Computed values

bare rutile SnO2(110), ordered monolayer of the phosphonic acid C11H26NO3P (R-PO(OH)2 → RPO3H* + H*, R = 11-aminoundecyl, H* on a surface anion), 4.66 molecules per nm², 2 per cell
functional: rev-vdW-DF2
remark: this kind of calculation missed its lab check; sensitive to the slab's thickness; such changes were mostly too negative; not every molecule is bonded to the surface; a proton has passed between the heads, so the equation gives their average form
work function change upon coating (vacuum level shift, no band bending): -1.77 eV